First-principles data

At the PET-OMat-S (machine-learned potential) level, a substitutional Fe impurity at the Co site (site 2 of 4) in Ta-Nb-W-Co compound TaNbW$_{2}$Co$_{8}$ (P3m1) (1 in 24) shows a substitutional energy of -0.07 eV.

At the r2SCAN+D3(BJ)-ATM level, a substitutional P impurity at the O site (site 4 of 4) in Zn$_{3}$Ta$_{2}$O$_{8}$ (zinc tantalum oxide) (C2/c) (1 in 16) shows a substitutional energy of 5.64 eV.

According to DFT (PBEsol), Zn substituting for Al in NiAl (I41/amd) (1 in 18) has a substitutional energy of 0.71 eV.

According to GAM, a substitutional Sr impurity at the Ba site (6-fold site) in Ba$_{3}$Mg$_{2}$As$_{4}$ (barium magnesium arsenide) (C2/m) (1 in 12) has a substitutional energy of 0.12 eV.

According to DFT (r2SCAN), Si substituting for Al in β1-Cu3Al (Fm-3m) (1 in 8) (remark: doubtful) has a substitutional energy of 0.65 eV.

According to optPBE-vdW, a substitutional Co impurity at the Rh site (10-fold site) in Y-Rh-Ga compound YRh$_{4}$Ga$_{6}$ (P$\bar{6}$m2) (1 in 12) (remark: doubtful: it includes the strain energy of another functional's geometry) has a substitutional energy of 0.95 eV.

At the DFT (r2SCAN) level, Hf substituting for Ta (next to 5 Ru and 3 Ta) in Ta2Ru (P-3m1) (1 in 24) shows a substitutional energy of -0.17 eV.

At the r2SCAN+D3(BJ) level, S substituting for Te in CdHg2Se2Te (Cm) (1 in 6) shows a substitutional energy of -0.31 eV.

According to hybrid DFT (HSE06), a substitutional H impurity at the O site (next to 1 Hf and 2 Zr) in HfZr$_{2}$TiO$_{8}$ (hafnium zirconium titanium oxide) (C2/m) (1 in 24) (remark: doubtful: it includes the strain energy of another functional's geometry) has a substitutional energy of 5.02 eV.

According to LAK, a substitutional P impurity at the Mg site in cubic MgO$_{2}$ (1 in 8) (remark: doubtful: it includes the strain energy of another functional's geometry) has a substitutional energy of 5.69 eV.

At the r2SCAN+SOC level, In substituting for Ag in Au4Ag (I4/mmm) (1 in 5) (remark: doubtful: it includes the strain energy of another functional's geometry) shows a substitutional energy of -0.33 eV.

According to r2SCAN+rVV10, a substitutional Mn impurity at the Ru site in Mg-La-Ru compound MgLa$_{4}$Ru (F$\bar{4}$3m) (1 in 4) (remark: doubtful: it includes the strain energy of another functional's geometry) has a substitutional energy of 1.45 eV.

According to r2SCAN+rVV10, a substitutional Cd impurity at the Ni site in SrLaNiO$_{4}$ (strontium lanthanum nickel oxide) (I4mm) (1 in 5) (remark: doubtful: it includes the strain energy of another functional's geometry) has a substitutional energy of 1.56 eV.

According to DFT (r2SCAN), a substitutional Al impurity at the Co site in Hf-Fe-Co compound HfFeCo$_{4}$ (F$\bar{4}$3m) (1 in 16) has a substitutional energy of -0.34 eV.

At the r2SCAN+rVV10 level, a substitutional La impurity at the Ba site in Ba$_{3}$Cr$_{2}$S$_{6}$ (barium chromium sulfide) (R$\bar{3}$c) (1 in 12) (remark: not the ground state; doubtful: it includes the strain energy of another functional's geometry) shows a substitutional energy of -0.50 eV.

At the DFT (r2SCAN) level, Hg substituting for Al (site 3 of 8) in Ti2TaMoAl8 (Pmm2) (1 in 16) (remark: doubtful: it includes the strain energy of another functional's geometry) shows a substitutional energy of 1.53 eV.

At the MS-PBEl level, a substitutional Al impurity at the Ga site in La-Y-Ga compound LaY$_{3}$Ga$_{4}$ (P4/mmm) (1 in 16) (remark: doubtful: it includes the strain energy of another functional's geometry) shows a substitutional energy of 0.49 eV.

According to r2SCAN+SOC, a substitutional Zr impurity at the Nb site in Ta-Nb-W compound TaNbW$_{2}$ (F$\bar{4}$3m) (1 in 8) has a substitutional energy of 0.75 eV.

At the DFT (PBEsol) level, a substitutional Si impurity at the Ga site in Nb$_{10}$Ga$_{6}$C (niobium gallium carbide) (P$\bar{3}$1m) (1 in 12) shows a substitutional energy of -1.02 eV.

According to r2SCAN+SOC, Au substituting for Ru (site 1 of 2) in Hf5Ru3 (P4/mmm) (1 in 12) (remark: doubtful: it includes the strain energy of another functional's geometry) has a substitutional energy of 0.56 eV.

According to DFT (PBEsol), a substitutional Ta impurity at the Mo site in Rb$_{3}$NaMo$_{2}$O$_{8}$ (rubidium sodium molybdenum oxide) (P$\bar{3}$m1) (1 in 6) has a substitutional energy of 0.88 eV.

According to DFT (PBEsol), a substitutional W impurity at the Mo site in Nb-Mo-Cr compound NbMoCr$_{4}$ (F$\bar{4}$3m) (1 in 4) has a substitutional energy of -0.13 eV.

At the hybrid DFT (HSE06) level, a substitutional Se impurity at the In site in thortveitite-type In$_{2}$Si$_{2}$O$_{7}$ (1 in 6) (remark: doubtful: it includes the strain energy of another functional's geometry) shows a substitutional energy of 5.75 eV.

At the LAK level, a substitutional C impurity at the B site in hR24-WB$_{3}$ (1 in 24) (remark: doubtful: it includes the strain energy of another functional's geometry) shows a substitutional energy of 1.52 eV.